First-principles data

interstitial H near the interface of HfO2 on Si(001), 0.6 Å into the Si from interface 1, the upper (001) face of Si against HfO2, bonded to 1 O at charge +1, bonded to 1 Hf + 1 Si at charge -1
functional: HSE06 hybrid DFT
remark: one site in one model; a metastable level; this method missed its lab check; includes rebonding
1D configuration coordinate offset ΔQ, charge states 0/-1: 10.7 amu^½ Å

O_i near the a-HfO₂/a-In₃GaZn₂O₈ interface, 0.9 Å into the amorphous HfO2 from interface 1, bonded to 2 Hf + 1 O at charge +1, bonded to 1 Hf + 1 In + 1 Zn at charge -2
functional: HSE06 hybrid DFT
remark: one site in one model; this method missed its lab check; includes rebonding
1D configuration coordinate offset ΔQ, charge states 0/-2: 14.6 amu^½ Å

wurtzite GaN [P6₃mc], Mn dopant on a Ga site paired with a Ga vacancy, net spin 1 μB at charge +2 and 2 μB at charge +1
functional: HISS
remark: the spin is unsure; may be a broken-symmetry spin state
mass-weighted lattice relaxation ΔQ between the +2 and +1 charge states: 1.97 amu^½ Å
largest single-atom relaxation between charge states +2 and +1: 0.16 Å

monoclinic HfO2 [P21/c], interstitial Mo, net spin 1 μB at charge +3 and 2 μB at charge +2, in a metastable form at charge +3
functional: HISS
mass-weighted lattice relaxation ΔQ between the +3 and +2 charge states: 2.00 amu^½ Å
largest single-atom relaxation between charge states +3 and +2: 0.10 Å

4H-SiC [P6₃mc], Pt interstitial, net spin 0 μB at charge +2 and 1 μB at charge +1
functional: r2SCAN meta-GGA
mass-weighted lattice relaxation ΔQ between the +2 and +1 charge states: 3.40 amu^½ Å
largest single-atom relaxation between charge states +2 and +1: 0.41 Å

diamond cubic Si [Fd-3m], Au substitutional paired with a C substitutional, net spin 0 μB at charge +1 and 1 μB at charge 0
functional: r2SCAN meta-GGA
mass-weighted lattice relaxation ΔQ between the +1 and 0 charge states: 1.19 amu^½ Å
largest single-atom relaxation between charge states +1 and 0: 0.07 Å

bixbyite In2O3 [Ia-3], Cr on In's site, on the In site with 6 O neighbours at a mean 2.18 Å, net spin 2 μB at charge +1 and 3 μB at charge 0, in a metastable form at charge +1
functional: r2SCAN meta-GGA
mass-weighted lattice relaxation ΔQ between the +1 and 0 charge states: 1.39 amu^½ Å
largest single-atom relaxation between charge states +1 and 0: 0.13 Å

interstitial hydrogen near the interface of SiO₂ with Si₀.₇₅Ge₀.₂₅(001) pseudomorphically strained to Si, 3.9 Å into the Si0.75Ge0.25 from interface 2, bonded to 2 Si at charge +1, bonded to 1 Si at charge -1
functional: HSE06 hybrid DFT
remark: one site in one model; this method missed its lab check; includes rebonding
1D configuration coordinate offset ΔQ, charge states +1/-1: 5.7 amu^½ Å

an O vacancy near the interface of amorphous Al2O3 on amorphous InGa3Zn2O8, 2.4 Å into the amorphous InGa3Zn2O8 from interface 1, at a site bonded to 2 Ga + 2 Zn
functional: HSE06 hybrid DFT
remark: one site in one model; the glass itself may hold the carrier; includes a wider rearrangement of the stack; not converged with the cell's size; a lower structure may be missing; this method missed its lab check; includes rebonding
1D configuration coordinate offset ΔQ, charge states +2/0: 29.1 amu^½ Å

m-ZrO₂, Hg dopant on a Zr site, net spin 0 μB at charge 0 and 1 μB at charge -1, in a metastable form at charge -1
functional: HSE06 hybrid DFT
remark: one charge is never the lowest (negative U)
mass-weighted lattice relaxation ΔQ between the 0 and -1 charge states: 7.31 amu^½ Å
largest single-atom relaxation between charge states 0 and -1: 0.47 Å

sapphire (Al₂O₃), Rh interstitial, net spin 1 μB at charge +2 and 2 μB at charge +1
functional: HISS
mass-weighted lattice relaxation ΔQ between the +2 and +1 charge states: 1.49 amu^½ Å
largest single-atom relaxation between charge states +2 and +1: 0.14 Å

diamond (C), Ga substitutional, net spin 1 μB at charge 0 and 0 μB at charge -1
functional: HISS
mass-weighted lattice relaxation ΔQ between the 0 and -1 charge states: 0.57 amu^½ Å
largest single-atom relaxation between charge states 0 and -1: 0.05 Å

β-Si₃N₄ [P6₃/m], Rh dopant on a Si site, net spin 2 μB at charge -1 and 3 μB at charge -2
functional: HSE06 hybrid DFT
mass-weighted lattice relaxation ΔQ between the -1 and -2 charge states: 1.88 amu^½ Å
largest single-atom relaxation between charge states -1 and -2: 0.18 Å

InGaZnO4 [P2/m], N on O's site, with its cations ordered, on the O site with 3 In + 1 Zn neighbours at a mean 2.12 Å, net spin 1 μB at charge +4 and 2 μB at charge +3, in a metastable form at charge +3
functional: DD-r²SCAN
remark: it has rearranged away from the named sites; one charge is never the lowest (negative U); an unsure charge correction
mass-weighted lattice relaxation ΔQ between the +4 and +3 charge states: 4.27 amu^½ Å
largest single-atom relaxation between charge states +4 and +3: 0.26 Å

HfSiO₄ [I4₁/amd], Hf vacancy, net spin 0 μB at charge 0 and 1 μB at charge -1
functional: HISS
remark: one charge is never the lowest (negative U)
mass-weighted lattice relaxation ΔQ between the 0 and -1 charge states: 6.23 amu^½ Å
largest single-atom relaxation between charge states 0 and -1: 0.88 Å

CuAu-I ordered InGaAs₂ [P-4m2], Ir dopant on a Ga site, net spin 0 μB at charge +2 and 1 μB at charge +1
functional: HSE06 hybrid DFT
mass-weighted lattice relaxation ΔQ between the +2 and +1 charge states: 3.03 amu^½ Å
largest single-atom relaxation between charge states +2 and +1: 0.12 Å

interstitial H near the interface of a-SiO₂ on a-InGaZnO₄ (interface model 2), 3.1 Å into the amorphous InGaZnO4 from interface 1, bonded to 1 O at charge +1, bonded to 1 Zn at charge -1
functional: HSE06 hybrid DFT
remark: one site in one model; one charge is only metastable; the glass itself may hold the carrier; its depth differs with its charge; this method missed its lab check; includes rebonding
1D configuration coordinate offset ΔQ, charge states +1/-1: 12.9 amu^½ Å

an O vacancy near the interface of amorphous Hf0.5Zr0.5O2 on amorphous SiO2, 0.3 Å into the amorphous Hf0.5Zr0.5O2 from interface 1, at a site bonded to 1 Si + 1 Zr
functional: HSE06 hybrid DFT
remark: one site in one model; a lower structure may be missing; this method missed its lab check; includes rebonding
1D configuration coordinate offset ΔQ, charge states +2/0: 14.3 amu^½ Å

diamond-cubic Ge [Fd-3m], S substitutional, net spin 1 μB at charge +1 and 0 μB at charge 0
functional: r2SCAN meta-GGA
remark: it has rearranged away from the named sites
mass-weighted lattice relaxation ΔQ between the +1 and 0 charge states: 7.82 amu^½ Å
largest single-atom relaxation between charge states +1 and 0: 1.04 Å

oxygen vacancy near the a-HfO₂/a-InGaZnO₄ interface, 4.0 Å into the amorphous InGaZnO4 from interface 1, at a site bonded to 3 Ga
functional: HSE06 hybrid DFT
remark: one site in one model; one charge is only metastable; the glass itself may hold the carrier; includes a wider rearrangement of the stack; not converged with the cell's size; a lower structure may be missing; this method missed its lab check; includes rebonding
1D configuration coordinate offset ΔQ, charge states +2/0: 19.4 amu^½ Å

HfZrO₄ [Pc], W dopant on a Hf site, net spin 2 μB at charge -2 and 1 μB at charge -3
functional: r2SCAN meta-GGA
remark: one charge is never the lowest (negative U)
mass-weighted lattice relaxation ΔQ between the -2 and -3 charge states: 7.40 amu^½ Å
largest single-atom relaxation between charge states -2 and -3: 0.41 Å

interstitial H near the interface of SiO2 on Si(001) under 1.5% biaxial compression, 5.7 Å into the amorphous SiO2 from interface 1, bonded to 1 O at charge +1, bonded to 1 Si at charge -1
functional: HSE06 hybrid DFT
remark: one site in one model; a metastable level; this method missed its lab check; includes rebonding
1D configuration coordinate offset ΔQ, charge states 0/-1: 5.1 amu^½ Å

H_i near the a-HfO₂/a-InGaZn₄O₇ interface, 4.7 Å into the amorphous HfO2 from interface 1, bonded to 1 O at charge +1, bonded to 3 Hf at charge -1
functional: HSE06 hybrid DFT
remark: one site in one model; a metastable level; this method missed its lab check; includes rebonding
1D configuration coordinate offset ΔQ, charge states 0/-1: 11.0 amu^½ Å

2H-AlN, N antisite on the Al site, net spin 0 μB at charge +2 and 1 μB at charge +1
functional: DD-r²SCAN
mass-weighted lattice relaxation ΔQ between the +2 and +1 charge states: 3.59 amu^½ Å
largest single-atom relaxation between charge states +2 and +1: 0.55 Å

oxygen vacancy near the a-Al₂O₃/a-SiO₂ interface, 0.5 Å into the amorphous SiO2 from interface 1, at a site bonded to 1 Al + 1 Si
functional: HSE06 hybrid DFT
remark: one site in one model; this method missed its lab check; includes rebonding
1D configuration coordinate offset ΔQ, charge states +2/0: 10.4 amu^½ Å

alpha-quartz SiO2 [P3221], Au on Si's site, net spin 1 μB at charge -2 and 0 μB at charge -3, in a metastable form at charge -2
functional: DD-r²SCAN
remark: an unsure charge correction
mass-weighted lattice relaxation ΔQ between the -2 and -3 charge states: 15.87 amu^½ Å
largest single-atom relaxation between charge states -2 and -3: 1.29 Å

ZB InP, Ga dopant on a P site, net spin 0 μB at charge +4 and 1 μB at charge +3, in a metastable form at charge +3
functional: HISS
remark: it has rearranged away from the named sites; one charge is never the lowest (negative U)
mass-weighted lattice relaxation ΔQ between the +4 and +3 charge states: 4.97 amu^½ Å
largest single-atom relaxation between charge states +4 and +3: 0.38 Å

SiO₂/GaN(1-100) interface with a nearby oxygen vacancy, 5.4 Å into the amorphous SiO2 from interface 2, at a site bonded to 2 Si
functional: HSE06 hybrid DFT
remark: one site in one model; a metastable level; this method missed its lab check; includes rebonding
1D configuration coordinate offset ΔQ, charge states +2/+1: 14.4 amu^½ Å

beta-Ga2O3 [C2/m], W on Ga's site, on the Ga site with 6 O neighbours at a mean 2.00 Å, net spin 0 μB at charge +3 and 1 μB at charge +2
functional: HISS
mass-weighted lattice relaxation ΔQ between the +3 and +2 charge states: 2.37 amu^½ Å
largest single-atom relaxation between charge states +3 and +2: 0.14 Å